First-principles data

## (2×1)-reconstructed Ge(100) surface with each dimer atom capped by a single F, etch step (*Ge)2(*GeF)GeF + Cl2(g) → (*Ge)2GeClF + *GeClF (Cl2 breaking the Ge-Ge dimer bond), A_cell = 1.28 nm²
RPBE//r2SCAN+rVV10 results
remark: not checked against measurements
energy of adsorption before reaction (negative = favourable): 0.14 eV
ΔE_rxn from isolated reactants to product: -2.35 eV